Formula & Space group & System & Functional & Elastic tensor component C33 [GPa] & Elastic tensor component C44 [GPa] & ν (Hill average) & Longitudinal sound speed in the polycrystalline material [km s⁻¹] & v_t (polycrystal) [km s⁻¹] & Elastic-constant Debye temperature T_D [K] \\
\hline
BaMgAl3 & I-4m2 & - & HSE & 91.50 & 49.05 & 0.186 & 5.517 & 3.426 & 384.2 \\
Ta2V2Si4As3P & I4mm & - & GGA-PBEsol & 365.3 & 86.84 & 0.235 & 6.367 & 3.747 & 505.1 \\
ordered ScP0.5Sb0.5 & P6_3/mmc & constrained to the Sc2PBi lattice & HSE & 144.1 & 66.28 & 0.232 & 5.640 & 3.332 & 389.2 \\
La4Zn3 & R-3 & - & GGA-PBEsol & 79.80 & 13.93 & 0.345 & 3.139 & 1.528 & 172.8 \\
YRh3B2 & P6/mmm & - & GGA-PBEsol & 336.9 & 113.7 & 0.279 & 6.583 & 3.645 & 516.0 \\
Au7Li & I4/mmm & - & GGA-PBEsol & 178.5 & 41.42 & 0.401 & 3.326 & 1.353 & 179.2 \\
Fe2P-type Pt2Ge & P-62m & - & GGA-PBEsol & 213.4 & 81.04 & 0.409 & 3.912 & 1.538 & 209.4 \\
Nb5C4N & R-3m & - & GGA-PBEsol & 533.6 & 233.0 & 0.236 & 8.606 & 5.059 & 752.4 \\
Nb4CrOsB4 & P4/m & - & r²SCAN & 411.9 & 228.3 & 0.237 & 7.526 & 4.418 & 643.3 \\
Ta3Si & I-4 & - & r²SCAN & 390.7 & 88.07 & 0.316 & 4.932 & 2.559 & 332.8 \\
Pt4Pd4Ga & I4/mmm & constrained to the Pt4Ni4Ga lattice & GGA-PBEsol & 547.3 & 175.5 & 0.376 & 5.766 & 2.568 & 368.7 \\
Ti2Cu2GeSiSb2 & P-4m2 & - & r²SCAN & 124.2 & 57.77 & 0.286 & 5.059 & 2.769 & 358.1 \\
Ta2W3Al2 & R-3m & - & r²SCAN & 461.8 & 24.45 & 0.403 & 4.404 & 1.777 & 236.7 \\
VIr4Pd3 & I4/mmm & - & r²SCAN & 401.1 & 156.2 & 0.289 & 5.277 & 2.876 & 394.1 \\
Rb2GeBr4 & I4/mmm & constrained to the Cs2GeBr4 lattice & r²SCAN & 16.14 & 5.25 & 0.231 & 2.497 & 1.477 & 143.1 \\
RhCu2Al3 & P-3m1 & - & GGA-PBEsol & 311.8 & 53.33 & 0.321 & 6.089 & 3.127 & 443.8 \\